Simulation summary

crystal, space group, system, functional, remark, isotropic hyperfine parameter a(⁶⁹Ga) [MHz], axial hyperfine coupling constant b of ⁶⁹Ga (with A∥ = a + 2b) [MHz]
wurtzite GaN, P63mc, "vacancy of Ga next to interstitial F, charge +1, spin 3/2, about C3v symmetry, nucleus: Ga with 4 N at 1.94 to 1.95 Å, 3.46 Å from the atom with the most spin, mean of 3 alike", DD-PBE0 on HSE06 geometries, a state with opposed spins is lower; the ground state is unsure; the isotropic part lacks core polarization, -2.46, 0.22
beta-Ga2O3, C2/m, "Ti(Ga)–V(Ga) center, charge 0, spin 1, on the Ga site with 4 O at a mean 1.84 Å and the Ga site with 4 O at a mean 1.84 Å, about C2h symmetry, nucleus: Ga with 6 O at 1.92 to 2.08 Å, 1.98 Å from the atom with the most spin, mean of 4 alike", r2SCAN on HSE06 geometries, the isotropic part lacks core polarization; in a test radical the isotropic part was over 25% off the all-electron value, -45.4, -0.28